DFT results

crystal & space group & system & functional & remark & result \\
\hline
hexagonal tantalum nitride & P6_3/mmc & (20-21) facet & r²SCAN & - & specific surface energy 1.66 J/m2 \\
ScHf4TaGe4 & P4/m & - & r²SCAN & - & net magnetization 0.07 Bohr magnetons per atom \\
L12 Mn3Sb & - & (111) facet & r²SCAN & - & specific surface energy 0.95 J/m2 \\
hexagonal barium tantalum oxide (Ba4Ta2O9) & P-6 & - & HSE06 & - & net magnetization 0.00 Bohr magnetons per atom \\
CePdBi & F-43m & - & r²SCAN+rVV10 & - & modulus of rigidity 37 GPa; Young modulus 96 GPa \\
tetragonal lanthanum silver antimonide (LaAgSb2) & P4/nmm & (103) facet & r²SCAN+rVV10 & - & vacuum work function 4.03 eV \\
tetragonal Ca-Cu-Zn compound CaCu4Zn8 & I4/mmm & - & r²SCAN & - & modulus of rigidity 33 GPa; Young modulus 88 GPa \\
monoclinic Cu2ZnSiSeS3 & Pc & (101) facet & r²SCAN & - & specific surface energy 0.50 J/m2 \\
Bi2SnSe4 & R-3m & ion: Sn, by: vacancy, directions: 1 & a search for hops corrected in HSE06 (with a learned potential, which alone relaxed some or all structures) & - & V_Sn hopping barrier E_mig for the easiest percolating pathway at the HSE06 level 1.63 eV \\
monoclinic Cu8In7RhSe8S8 & C2 & - & r²SCANh & - & heat of formation -0.58 eV/atom \\
Ba2Sc2O5 & Ima2 & (110) surface, on: cation & r²SCAN & with the NH3 split & E_ads (NH3, metal/metalloid ion site) -1.63 eV \\
triclinic La2W2O9 & - & - & r²SCAN & without LO-TO splitting & top zone-centre optical mode 915 1/cm \\
cubic Ir-Sn compound Ir3Sn7 & Im-3m & - & r²SCAN & - & heat of formation -0.24 eV/atom \\
tetragonal AgIn3As2Te2 & P-4m2 & - & HSE06 & - & theoretical direct band gap 0.41 eV; theoretical band gap with SOC 0.24 eV \\
orthorhombic calcium scandium sulfide (CaSc2S4) & Pnma & - & HSE06 & - & theoretical band gap 2.26 eV \\
trigonal strontium calcium oxide (Sr2CaO3) & P-3m1 & - & r²SCAN+rVV10 & - & ρ_calc 4.60 g/cm3; E_coh 5.54 eV/atom \\
Ba6Mg23 & Fm-3m & (111) surface, slab: large & RPBE & - & chlorine adsorption energy calculated with the RPBE functional -2.85 eV; E_ads of OH (RPBE) -1.88 eV; energy of adsorption of Cl minus that of OH using the Hammer–Hansen–Nørskov revised PBE (RPBE) functional -0.97 eV \\
GdNiAl2 & Cmcm & (021) surface & r²SCAN & - & specific surface energy 1.53 J/m2 \\
cubic Hf-Mo-Ir compound Hf2MoIr & Fm-3m & (311) facet & the study of adsorption in HSE06+D4 (starting from r²SCAN's structures) & - & adsorption energy of hydrogen from HSE06 with the D4 dispersion correction -1.20 eV \\
Fe2Co3Ga & P-3m1 & (11-21) surface & RPBE & - & specific surface energy 2.10 J/m2 \\
orthorhombic calcium tungsten oxide (CaW2O6) & Pnma & - & HSE06 & - & theoretical band gap 0.00 eV \\
siliceous ferrierite (silica) & Immm & neutral silicon-site vacancy (V_Si), Si-rich limit & r²SCAN & - & formation energy E_f 14.97 eV \\
tetragonal iron indium germanide (Fe14InGe) & P4/mmm & - & r²SCAN & - & net magnetization 2.36 Bohr magnetons per atom \\
Ba6Mg7F26 & Immm & - & r²SCAN & - & heat of formation -4.01 eV/atom \\